Simulation summary

1. RaSnF6 (R-3), (11-20) surface plane, d_slab = 11.3 Å: DFT-PBEsol ⟨dNN⟩ 2.083 Å, slab thickness between the outermost nuclei 10.40 Å, min. internuclear distance 1.963 Å